DFT results

Within LDA, the (1 1 0) facet of NbWGe$_{4}$ in C2/m (12.4 Å slab) is found to have a near-Fermi-level density of states (DOS, window half-width ≈ 0.2 eV) of 0.488 states/eV per atom.
Ti2MoC2Si in P3m1 was studied in r2SCAN, where its near-Fermi-level density of states (DOS, window half-width ≈ 0.4 eV) equals 0.393 states/eV per atom.
An atomically thin sheet of ThNI was studied in r2SCAN, where its CBM depth below vacuum equals 3.05 eV.
The (100) surface of FeRh2Sn in I4/mmm (4.1 Å film) was studied in HSE06, where its magnetization M equals 1.21 μ_B/atom.
Within PBEsol, the (110) surface of CaMoO4 in I41/amd (5.2 Å film) is found to have an ionization energy of 7.64 eV.
Within PBEsol, substitutional copper on the gold site (5-fold site) in YAu$_{2}$Al$_{4}$Si in P4/nmm (1 of 8 replaced) is found to have a near-Fermi-level density of states (DOS, window half-width ≈ 0.4 eV) of 0.226 states/eV per atom.
A neutral V vacancy in Ti4TaV3C4 in R3m (24-atom cell) was studied in r2SCAN, where its mean radial displacement of the defect's first coordination shell (positive outward) equals 0.043 Å and its largest displacement of a host atom equals 0.102 Å.
Within r2SCAN, V$_{4}$Mo$_{4}$Cr in I4/mmm is found to have a volume per atom of 14.0 Å³/atom.